Simulation summary

Compound, System, Theory, Remark, Result
initially bare (0001) surface of α-Al2O3 after O → 2 F exchange at 5.1 O sites per nm², 1.37 nm² supercell, r2SCAN+rVV10, -, HOMO level of the slab's upper half relative to vacuum -8.28 eV; E_CBM − E_vac for the slab's top half -2.11 eV
"Mo(C6H6)2 adsorbate on Mo3Si(110), Si-terminated", -, r2SCAN+rVV10//rev-vdW-DF2, the same calculation in rev-vdW-DF2 missed its lab check on binding energies, Gibbs adsorption energy within the harmonic approximation at 200 °C and 10 Pa 0.15 eV; Gibbs adsorption energy within the harmonic approximation at 300 °C and 10 Pa 0.40 eV; Gibbs adsorption energy within the harmonic approximation at 400 °C and 10 Pa 0.64 eV